First-principles data

We ran PBEsol on Si: the Si(001) surface with 1 As, 2 B and 1 H added, structure a6395d and found that its energy relative to the initial configuration is -3.05 eV.